{"compound": "the gas-phase insertion W(CH3)6 + SiF2 → W(SiF2CH3)(CH3)5", "method": "ωB97X-D3(BJ)", "Hirshfeld charge on the W in the product [e]": 0.53, "Hirshfeld charge on the Si in the product [e]": 0.37}